DFT results

HfC [Fm-3m], tantalum interstitial by PBEsol on r²SCAN geometries (remark: not checked against measurements) -> solution energy (against bulk Ta) 9.97 eV
amorphous HfAl2O5, one Kr atom, at one cell's lowest site, centred 0.72 Å from the nearest atom of the undisturbed glass, closest contact Kr to O 2.63 Å by r²SCAN on r²SCAN+rVV10 geometries (remark: not checked against measurements; a learned potential made the glass; bonds of the glass change; counted from a lower form of the glass) -> solution energy (from the free gas, negative if bound) 2.96 eV
Ni$_{3}$Si [Pm-3m], zirconium-for-silicon substitution by DFT-r2SCAN (remark: not checked against measurements) -> solution energy (against bulk Zr and bulk Si) 0.88 eV
Ti$_{3}$SiC$_{2}$ [P6$_{3}$/mmc], beryllium-for-titanium substitution, energetically preferred site among the inequivalent ones by DFT-r2SCAN (remark: not checked against measurements) -> solution energy (against bulk Be and bulk Ti) 3.03 eV